Q: What does HSE06 ΔSCF on r2SCAN+rVV10 geometries give for a Sn atom (in C4H12N2Sn; bonded to 2 N, and to 2 O of the surface) of the adsorbed product of the step O-H* + O-Sn(NMe2)3* → (O)2Sn(NMe2)2* + HNMe2 (earlier: Sn(NMe2)4 binds at O-H and loses NMe2 as HNMe2) on am-SiO2 with a surface OH concentration of 4.1 per nm² (surface coverage 0.69 nm⁻²) (remark: not checked against measurements; one small patch, and a learned potential made the glass; the surface is metastable, as it has a lower form; the product may have lower forms)?
A: The core-level Sn 3d5/2 binding-energy shift (relative to Sn bonded to 4 N in gaseous Sn(NMe2)4) is 1.81 eV.

Task: estimate the RPBE ΔSCF on r2SCAN+rVV10 geometries result for a Sn atom (in C6H18N3Sn; bonded to 3 N, and to 2 Ru of the surface) of reacted Sn(NMe2)4 (split into C6H18N3Sn (on Ru) and C2H6N (on Ru)) on Ru(0001) surface with a 1/4 ML p(2×2) oxygen adlayer in hcp hollow sites (surface coverage 0.99 nm⁻²) (remark: not checked against measurements; other products may be lower).
Answer: core-level Sn 3d5/2 binding-energy shift (relative to Sn bonded to 4 N in gaseous Sn(NMe2)4, after adding the adsorbate-free surface's work function) -0.81 eV